DFT results

Crystal; Symmetry; Case; Functional; Remark; Result; experiment
LaInBiAs; P21/m; -; r²SCAN+rVV10; -; formation energy -0.8 eV/atom; -
TlCuO; Pnma; -; r²SCANh; -; "calculated minimum direct band gap 1.73 eV; crystallographic density Dx 7.85 g/cm3; formation energy ΔEcp relative to the most competing phases 37 meV atom⁻¹"; -
6H-carborundum; P63mc; -; DD-RSH-CAM; -; calculated DD-RSH-CAM minimum direct gap minus fundamental gap 1.22 eV; -
(110)-oriented Sc4Sb4SeS11 surface; P1; -; r2SCAN; -; surface energy per unit area 0.4 J m-2; -
VS2; I-4m2; -; HSE06; -; calculated minimum direct band gap 0.48 eV; -
ScZrN2; R-3m; spin-orbit: if heavy; r2SCAN; -; "lowest principal value of ρe-ph at 300 K from r2SCAN with any correction for spin-orbit interaction 13.16 μΩ cm; resistivity anisotropy ρ_max/ρ_min (r2SCAN, with any spin-orbit correction) 1.07; phonon-limited resistivity at 77 K from the Ziman formula (r2SCAN, including any spin-orbit correction) 0.74 μΩ cm; phonon-limited temperature coefficient of resistivity α (300 K) 0.475 % per K; r2SCAN Drude scattering time τ of electrons at 300 K, including any SOC correction 8.5 fs; unscreened plasma frequency (r2SCAN, spin-orbit corrected where applicable) 6.55 eV"; -
Be2PH; Pmc21; -; r²SCAN+rVV10; -; average volume per atom 11 Å^3/atom; -
rubidium tetrafluoroaluminate; P4/mbm; -; r2SCAN; -; "crystallographic density Dx 3.81 g/cm3; cohesive energy 4.95 eV/atom"; -
(210)-oriented FeNiB2 surface; P21/m; -; r2SCAN; -; surface energy per unit area 1.9 J m-2; -
Sr2OI2; Ibam; -; r2SCAN; -; B0 27 GPa; -
Ba3Ti2O7; Fmm2; -; r2SCAN; -; "crystallographic density Dx 5.96 g/cm3; formation energy ΔEcp relative to the most competing phases 5 meV atom⁻¹; cohesive energy 6.28 eV/atom"; -
NdHf3S6; I41/amd; -; r2SCAN; -; "G-modulus 45 GPa; elastic modulus (E) 112 GPa"; -
MgAu2ThS4; C2/c; -; HSE06; -; total magnetic moment per atom 0.0 μB/atom; -
antimony tritelluride; Pnma; -; r²SCAN+rVV10; -; "crystallographic density Dx 6.18 g/cm3; formation energy ΔEcp relative to the most competing phases 29 meV atom⁻¹; cohesive energy 2.72 eV/atom"; Sb2Te3 (R-3m): density = 6.5 g/cm³ (300 K), cohesive energy = 2.53 eV per atom (heats of formation)
MnNiZn; Cmcm; -; r2SCAN; -; total magnetic moment per atom 0.0 μB/atom; -
L21 Ru2ZrSn; -; temperature: 300; Boltzmann equation in r²SCAN+rVV10; without scattering by electrons; "isotropically averaged lattice contribution to the thermal conductivity at 300 K (vdW-corrected r2SCAN) 28.5 W/(m·K); minimum over directions of the lattice thermal conductivity κl at 300 K from r2SCAN Boltzmann transport 28.53 W/(m·K); ratio of κL in the most conductive direction to that in the least conductive at 300 K (Boltzmann transport, r²SCAN) 1.00"; -
Al3V8(BO3)11; R32; -; r2SCAN; -; formation energy -2.7 eV/atom; -
LiCoCu2; P-6m2; -; r2SCAN; the magnetic order is undecided; total magnetic moment per atom 0.0 μB/atom; -
Na6BeO4; P63mc; -; r²SCAN, for one domain at 0 K; -; abs(d33) 5.0 pC/N; -
CuW2O6; R32; -; r2SCAN; -; "second-largest principal plasma energy ħω_p as a fraction of the largest 0.93; solar absorptance αs (flat surface) 62 %; visible light transmission (VLT) at 10 nm film thickness 64 %; localized surface plasmon resonance quality factor −ε1/ε2 at 633 nm 0.00; reflectance R at λ = 633 nm 31 %; polarization contrast in reflectance at 633 nm 3 points"; -
Zn2BeSe2Br2; P-421m; -; a calculation of effective masses (r²SCAN on HSE06's structure, without spin-orbit coupling); -; "energy of the lowest opposite-spin conduction state above the conduction band minimum 0.00 eV; energy separation to the next conduction band at the CBM 0.69 eV; closest approach in energy of the top valence band to the next lower band around the VBM 0.00 eV; mh* along the lightest direction 0.69 m0; depth of the highest opposite-spin valence state below the valence band maximum 0.00 eV; energy separation to the next band at the valence band maximum 0.00 eV"; -
SrCaN4; I41/amd; -; r2SCAN; -; "crystallographic density Dx 3.55 g/cm3; formation energy ΔEcp relative to the most competing phases 13 meV atom⁻¹; N(EF) 0.04 per eV per atom"; -
ordered Cd0.15Zn0.85O; Pmm2; -; HSE06; -; formation energy -1.4 eV/atom; -
Ti4NbTe4; I4/m; -; vdW-DF-cx; -; "crystallographic density Dx 6.99 g/cm3; formation energy ΔEcp relative to the most competing phases -62 meV atom⁻¹; N(EF) 0.64 per eV per atom"; -
monoclinic lanthanum orthotantalate; P21/c; temperature: 600; Boltzmann equation in PBEsol; -; "average phonon thermal conductivity at 600 K from Boltzmann transport with the PBEsol functional 1.84 W/(m·K); lattice thermal conductivity along the least conductive direction at 600 K (BTE, PBEsol) 1.37 W/(m·K); lattice thermal conductivity anisotropy κ_max/κ_min at 600 K (PBEsol, BTE) 1.82; PBEsol-BTE average phonon linewidth normalized by frequency at 600 K 6.30 %; fraction of lattice thermal conductivity due to wave-like tunneling at 600 K from the Boltzmann transport equation with PBEsol 41.00 %"; -
Y9HgTaWMo4O32; P2; -; PBEsol; -; "G-modulus 48 GPa; elastic modulus (E) 129 GPa"; -
Cd2Hf7O16; R-3; -; r2SCAN; -; B0 197 GPa; -
W2Re2Al3; I4/mmm; -; r²SCAN, at 300 K with vibrations; -; phonon-corrected volume V at 300 K from the r2SCAN meta-GGA 14.78 Å^3/atom; -
HgBe3Br8; Cc; -; r2SCAN; -; formation energy -1.0 eV/atom; -
AgScV2Te4; P21/m; -; r2SCAN; -; formation energy -0.8 eV/atom; -
Ag4Bi2O5; Pnna; temperature: 300; r²SCAN+rVV10; -; "largest eigenvalue of κ_lat (r2SCAN, phonon BTE, T = 300 K) 1.20 W/(m·K); mean κ_lat at 300 K with no phonon–isotope scattering (r2SCAN phonon BTE) 0.99 W/(m·K); four-phonon contribution to the total scattering rate of heat-carrying phonons at 300 K (BTE, r2SCAN) 16.3 %; phonon MFP at 50% of cumulative κL at 300 K from the Boltzmann transport equation with r2SCAN 8.2 nm; r2SCAN-BTE κl ∥ a at 300 K 1.20 W/(m·K); lattice contribution to the thermal conductivity along b at 300 K (Boltzmann transport, r2SCAN meta-GGA) 0.84 W/(m·K)"; -
CsCu2Br3; Cmcm; -; r²SCAN+rVV10; -; "crystallographic density Dx 4.95 g/cm3; formation energy ΔEcp relative to the most competing phases 1 meV atom⁻¹; cohesive energy 3.18 eV/atom"; -